crystal, space group, case, method, density of states within about 0.2 eV of the Fermi level [states/eV per atom]
CuAl5(1 0 1) surface, No. 123, t_film = 8.2 Å, PBEsol, 0.365